Calculated properties

| crystal | space group | case | functional | remark | result |
|---|---|---|---|---|---|
| monoclinic HfO2 | P21/c | Lu on Hf's site next to a vacancy of O, charge +1, on the O site with 3 Hf at 2.04 to 2.14 Å, atom: Hf with 6 O at 2.02 to 2.15 Å, 2.3 Å from the defect | r²SCAN ΔSCF | such values missed their lab check, which had only other elements; the frozen core may make Hf's shifts 10 to 20% too large | Hf 4f core-level shift relative to the perfect crystal 0.42 eV; Hf 4f BE shift due to initial-state effects, relative to the perfect lattice 0.40 eV; ΔEB(Hf 4f) due to final-state effects (vs. the pristine host) 0.02 eV |
| amorphous In-Ga-Zn-O (In:Ga:Zn = 5:1:6) | - | O atom (bonded to 1 In, 1 Ga and 1 Zn; to 1 In, 1 Ga and 2 Zn without the defect; 3.62 Å from the defect) at interstitial H (charge +1; as a hydroxyl; nearest metals Zn at 2.4 Å, Zn at 2.4 Å, In at 2.6 Å, Ga at 2.7 Å and In at 2.9 Å) | LAK on r²SCAN geometries | such values missed their lab check; a learned potential made the glass; the sign means little, as η is near 1 | ¹⁷O quadrupole coupling constant (C_Q) 3.17 MHz |
| β-Ga2O3 | C2/m | F on O's site next to Ti on Ga's site, charge +1, spin 1/2, on the O site with 3 Ga at a mean 1.91 Å and the Ga site with 6 O at a mean 2.00 Å, about C1 symmetry, nucleus: F with 1 Ga at 1.93 Å and 1 Ti at 2.14 Å, part of the defect, 2.14 Å from the atom with the most spin | r²SCAN on HSE06 geometries | - | spin-up minus spin-down electron count in the atom's Voronoi cell 0.021 electrons |
| unsaturated bond on a Si atom bonded to three other Si atoms, close to the interface of SiO₂ on Si(001), model 3 | - | 0.8 Å into the Si from interface 2, total charge 0, reaction: Si• + HF → Si-F + H | LC-ωPBE | one path at one site in one model; the released atom ends up bonded, not free; the products have a lower arrangement; not checked against measurements | reverse barrier 1.51 eV; energy change of the reaction (products minus reactants) -0.21 eV |
| bare Ge(100) slab with p(2×2) dimer buckling | - | S atom (in F2S; bonded to 2 F, and to Ge of the surface) of reacted SF4 (split into F2S (on Ge) and 2 × F (on Ge)), adsorbate coverage of 0.78 per nm² | HSE06 ΔSCF on r²SCAN+rVV10 geometries | its lab check passed, but had no case like this; other products may be lower; less sure, as electrons probably drifted into a level that the hole pulls down | S 2p3/2 BE (vs. E_vac of the adsorbate-free surface, one-point calibration to experiment) 170.88 eV |
| P in place of an interfacial Al atom in the RuAl(110)/Ti(0001) coincidence cell | - | solute coverage 1 atom per 1.26 nm², 10:18 coincidence cell, 5.3° rotation, Ti strained -2.2% and -4.2% | DFT-r2SCAN | this method missed its lab check; an idealized interface, with no sites tried inside the Ti; the conductor would break within itself first | Δ(2γ_int) per solute atom in the Rice-Wang model, solute on the RuAl fracture surface (negative = embrittling) -0.49 eV; W_sep(segregated) − W_sep(clean) per unit area, solute on the RuAl fracture surface -0.06 J/m^2 |
| amorphous Ga-Zn oxide (Ga:Zn = 1:5) | - | O atom (bonded to 1 Ga and 2 Zn; 3.11 Å from the defect) at interstitial H (charge +1; as a hydroxyl; nearest metals Zn at 2.4 Å, Zn at 2.5 Å, Zn at 2.5 Å, Zn at 2.6 Å and Zn at 2.6 Å) | DFT-r2SCAN | not checked against measurements; a learned potential made the glass; without the cell's charged background, about 0.2 eV higher per unit of positive charge; with the core hole its sign may differ | initial-state oxygen 1s core-electron binding energy minus its mean value in the film without defects -0.16 eV; initial-state ΔBE(O 1s) vs. the same atom without the defect 0.09 eV |
| α-cristobalite SiO₂(101) surface with 4.9 single silanol groups per nm² | - | C atom (bonded to 3 H and Ga; one of 2 alike) of intact adsorbed GaMe2(OiPr), adsorbate coverage of 0.61 per nm² | r²SCAN ΔSCF on r²SCAN+rVV10 geometries | its lab check passed, but had no case like this | C 1s BE (vs. E_vac of the adsorbate-free surface, one-point calibration to experiment) 289.27 eV |
| bulk GaP (F-43m) in which 3.12% of the gallium sites are occupied by zinc (impurity density 7.7×10²⁰ cm⁻³) | - | periodically repeated neutral dopants, lattice constants fixed at the undoped r2SCAN values | DFT-r2SCAN | not checked against measurements | change in Fermi level penetration into the valence band caused by the spin–orbit interaction (undoped host, rigid-band model, matched hole concentration) 0.026 eV |
| orthorhombic Mo₂C | Pbcn | Be dissolved, rich limits from the elemental reference phases or the onset of spontaneous vacancy formation, neglecting secondary compound phases | optB86b-vdW on r²SCAN geometries | the same calculation in r2SCAN missed its lab check | activation energy for Mo-vacancy-mediated diffusion at equilibrium under Mo-rich conditions, referenced to the most stable site 4.83 eV; C-rich equilibrium activation enthalpy of diffusion via V_Mo, with its most stable site as the zero of energy 4.55 eV |
| Al(CH3CH(CH2)CH3)Cl2 adsorbed on Al/Cu-terminated η2-CuAl(001) (axes b < c < a) | - | - | RPBE//rev-vdW-DF2 | the same calculation in rev-vdW-DF2 missed its lab check | E_ads (negative if bound) -1.12 eV; formation energy relative to Al(s), CH₄(g), HCl(g) and H₂(g) -0.07 eV |
| gas-phase protolytic ligand exchange between In(CH₃)₃ and HN(CH₃)₂ forming In(N(CH₃)₂)(CH₃)₂ and CH₄ | - | - | transition-state theory with Eckart tunneling on CCSD(T)//ωB97X-D3(BJ) | the same calculation in ωB97M-V missed its lab check on rates; its basis overbinds saddles with such heavy atoms, so the barrier is probably too low | log₁₀ of the second-order rate constant (cm³ molecule⁻¹ s⁻¹) in the infinite-pressure limit at 100 °C -21.9; log₁₀ of the second-order rate constant (cm³ molecule⁻¹ s⁻¹) in the infinite-pressure limit at 200 °C -20.6; log₁₀ of the second-order rate constant (cm³ molecule⁻¹ s⁻¹) in the infinite-pressure limit at 300 °C -19.6; log₁₀ of the second-order rate constant (cm³ molecule⁻¹ s⁻¹) in the infinite-pressure limit at 400 °C -18.9 |
| amorphous MgAl2O4 | - | reaction Al-O + HF → Al-F + H-O of one molecule with one Al-O bond, at one 1.75 Å bond picked for a low product, with the attacked Al bonded to 4 O, and the leaving O to 2 Al and 1 Mg at angles of 96° and 132° to the bond | r²SCAN+rVV10 | this method missed its lab check on reaction energies; a learned potential made the glass; other bonds change too; the search is unsure in glasses with a metal; the molecule falls apart with no barrier; the attacked bond doesn't fully break; includes a lasting rearrangement of the glass | Gibbs free energy of reaction at 25 °C with each gas at 1 bar -1.66 eV; Gibbs free energy of reaction at 400 °C with each gas at 1 bar -1.07 eV; Gibbs free energy of reaction at 900 °C with each gas at 1 bar -0.30 eV |
| AlN(101̄0) fully terminated with F on the top Al atoms and H on the top N atoms, one per atom | - | recoil ejection of Al from the surface, momentum imparted along the outward normal to Al lying 2.45 Å below the uppermost atom and held to the surface by 4 Al-N bonds, 0.93 nm² surface cell at 0 K | RPBE on r²SCAN geometries | not checked against measurements | vertical dissociation energy for removing a neutral aluminum atom at fixed geometry 12.68 eV |
| unsupported (010) nanosheet comprising 6 cationic layers of orthorhombic Pca21-ZrO₂ | - | polar axis c, 2×1 cell, bare, 1 Al for Zr and 1 interstitial H per 54 Å² cell, dopants in the second cation layer | one-shot HSE06 on r²SCAN+rVV10 orbitals and geometries | not checked against measurements | reaction energy for Al doping that consumes corundum and H₂O and yields monoclinic ZrO₂ -0.262 eV per Al |
| rutile TiO2 | P42/mnm | Co on Ti's site, charge -1, spin 2, about D2h symmetry, nucleus: Co with 6 O at 1.97 to 2.01 Å, part of the defect and with the most spin | DFT-HSE06 | not checked against measurements; the ground state is unsure | cobalt-59 electric quadrupole coupling constant eQV_zz/h 220 MHz; η_EFG 0.19 |